With HSE06, we obtain for fergusonite LuNbO4 (C2/c) (remark: without LO-TO splitting) a maximum zone-center phonon frequency (no LO-TO splitting) of 832 cm⁻¹. With r2SCAN+rVV10, we obtain for monoclinic VO$_{2}$F (vanadium dioxide fluoride) (Cc) (remark: without LO-TO splitting) a maximum zone-center phonon frequency (no LO-TO splitting) of 1040 cm⁻¹. With r2SCAN+rVV10, we obtain for orthorhombic KBi(IO$_{3}$)$_{4}$ (Pnc2) (remark: without LO-TO splitting) a maximum zone-center phonon frequency (no LO-TO splitting) of 803 cm⁻¹. Calculations on monoclinic RuAsTe (P2$_{1}$/c) with r2SCAN (remark: without LO-TO splitting) yield a maximum zone-center phonon frequency (no LO-TO splitting) of 294 cm⁻¹. With r2SCAN+rVV10, we obtain for monoclinic HgInTeCl$_{3}$ (P2$_{1}$/m) (remark: without LO-TO splitting) a maximum zone-center phonon frequency (no LO-TO splitting) of 272 cm⁻¹. Calculations on hexagonal Ba$_{2}$B$_{3}$S$_{6}$Br (P$\bar{6}$) with HSE06 (remark: without LO-TO splitting) yield a maximum zone-center phonon frequency (no LO-TO splitting) of 961 cm⁻¹. Calculations on RbSiF5 (R32) with r2SCAN (remark: without LO-TO splitting) yield a maximum zone-center phonon frequency (no LO-TO splitting) of 877 cm⁻¹. Calculations on hexagonal CsCa(CO$_{3}$)F (P$\bar{6}$m2) with r2SCAN (remark: without LO-TO splitting) yield a maximum zone-center phonon frequency (no LO-TO splitting) of 1473 cm⁻¹. With r2SCAN, we obtain for orthorhombic BaCaTi$_{2}$O$_{6}$ (Pmc2$_{1}$) (remark: without LO-TO splitting) a maximum zone-center phonon frequency (no LO-TO splitting) of 832 cm⁻¹. Calculations on orthorhombic Sn$_{2}$O$_{3}$ (ditin trioxide) (Pmn2$_{1}$) with LDA (remark: without LO-TO splitting) yield a maximum zone-center phonon frequency (no LO-TO splitting) of 733 cm⁻¹. With r2SCAN+rVV10, we obtain for monoclinic AgC$_{2}$O$_{2}$ (C2/m) (remark: without LO-TO splitting) a maximum zone-center phonon frequency (no LO-TO splitting) of 1804 cm⁻¹. With r2SCAN+D4, we obtain for Ho4O5Cl2 (R-3m) (remark: without LO-TO splitting) a maximum zone-center phonon frequency (no LO-TO splitting) of 566 cm⁻¹.